Formula; Space group; System; Theory; Remark; Surface energy [J/m2]
La5Ag4; C2/m; (010) surface, 4.0 Å film; GGA-PBEsol; -; 0.93
SrPdF6; R-3m; (11-20) surface, 14.5 Å film; r²SCAN; -; 0.25
intermetallic Ta2WMo (110) surface; P4/mmm; 4.5 Å film; WC; doubtful: it includes the strain energy of another functional's geometry; 3.23
Fe6Co; R-3m; (0001) surface, 17.0 Å film; r²SCAN; doubtful: it includes the strain energy of another functional's geometry; 2.89
intermetallic Ti2TaMo6 (100) surface; C2/m; 7.7 Å film; MACE-MPA-0 (machine-learned potential); -; 2.90
titanium nickel arsenide (Ti2NiAs); P2_1/m; (010)-oriented surface, 3.6 Å film; r²SCAN; -; 1.97
francium palladium bromide (Fr2PdBr6); Fm-3m; (111)-oriented surface, 6.2 Å film; BEEF-vdW; doubtful: it includes the strain energy of another functional's geometry; 0.12
lanthanum iron aluminum oxide (La2FeAlO6); I4/m; (100)-oriented surface, 10.8 Å film; MACE-MPA-0+D3(BJ) (machine-learned potential); not the ground state; 1.30
cementite-type Cr3C (001) surface; -; 6.7 Å film; GGA-PBEsol; -; 3.27
lanthanum vanadium oxide (LaVO3); Pnma; (100)-oriented surface, 8.2 Å film; r²SCAN; not the ground state; 1.37
intermetallic V4Mo (0001) surface; R-3m; 17.4 Å film; r²SCAN+SOC; -; 3.25
radium silver tin sulfide (RaAg2SnS4); I222; (010)-oriented surface, 3.6 Å film; PET-MAD-S 1.6 (machine-learned potential); -; 0.32
intermetallic YCuIn (10-10) surface; P-62m; 19.3 Å film; PET-MAD-S 1.6 (machine-learned potential); -; 1.42
Mg5Se4Te; I-4m2; (100) surface, 8.6 Å film; HSE12s; doubtful: it includes the strain energy of another functional's geometry; 0.45
intermetallic TaW5Mo (100) surface; Fmm2; 7.9 Å film; HSE; doubtful: it includes the strain energy of another functional's geometry; 4.17
intermetallic SrZnGa2 (010) surface; Cmcm; 10.6 Å film; GGA-PBEsol; -; 0.68
niobium vanadium molybdenum boride (NbVMo2B4); Amm2; (010)-oriented surface, 4.7 Å film; HSE; doubtful: it includes the strain energy of another functional's geometry; 4.24
SrMgCu2Ga2; P-3m1; (11-20) surface, 8.5 Å film; SG4; doubtful: it includes the strain energy of another functional's geometry; 1.06
lanthanum cobalt manganese oxide (La2CoMnO6); P2_1/c; (010)-oriented surface, 5.4 Å film; r²SCAN; -; 1.25
intermetallic Nb2Sn3 (001) surface; Cmce; 7.1 Å film; r²SCAN; -; 1.41
intermetallic Pd2Ni2AgIn5 (11-20) surface; P3m1; 4.4 Å film; optPBE-vdW; doubtful: it includes the strain energy of another functional's geometry; 0.84
intermetallic BaCaZn (010) surface; C2/m; 8.9 Å film; HSEsol; doubtful: it includes the strain energy of another functional's geometry; 0.46
La9Ga4; I4/m; (101) surface, 4.7 Å film; r²SCAN; -; 0.88
Zr4AlC2Sb (11-20) surface; P-6m2; 8.3 Å film; r²SCAN+SOC; doubtful: it includes the strain energy of another functional's geometry; 1.76
CrFe5Al4; P4/mmm; (101) surface, 11.0 Å film; GGA-PBEsol; doubtful; 2.80
bismuth aluminum oxide (BiAlO3); Pcca; (001)-oriented surface, 9.8 Å film; r²SCAN+D4; -; 1.83
intermetallic Ta3WMn2 (101) surface; P4/mmm; 11.7 Å film; HSE; doubtful: it includes the strain energy of another functional's geometry; 2.36
magnesium cadmium sulfide (MgCdS2); Pna2_1; (100)-oriented surface, 3.5 Å film; SCAN; doubtful: it includes the strain energy of another functional's geometry; 0.43
Cu2SnSSe2 (110) surface; Cmc2_1; 17.6 Å film; r²SCAN+D3(BJ)-ATM; -; 0.51
NbMoN2; P63/mmc; (11-20) surface, 5.8 Å film; PET-MAD-S 1.6 (machine-learned potential); -; 2.55
In2PAs (010) surface; Pmn2_1; 17.0 Å film; r²SCAN; -; 0.58
Ag2HgGeSSe3; Cm; (010) surface, 8.3 Å film; HSE; -; 0.24